Calculated properties

HgZn4Cl6 (P2221) was studied in r2SCAN+rVV10, where its density equals 4.24 g/cm³, its cohesive energy equals 2.48 eV/atom and its states at Fermi level equals 0.055 per eV per atom.
Within r²SCAN, KNbWO6 (#8) is found to have a density of 5.40 g/cm³ and a cohesive energy of 6.15 eV/atom.